Crystal & Space group & System & Theory & Result \\
\hline
tetragonal CuRh$_5$(1 1 0) surface & P4/mmm, no. 123 & film thickness 7.6 Å & rev-vdW-DF2 & density of states within about 0.2 eV of the Fermi level 1.772 states/eV per atom \\
AuIn2 & Fm-3m & W substituting for Au, 1 in 8 & PET-OMAD-S (machine-learned potential) & substitution energy 3.36 eV \\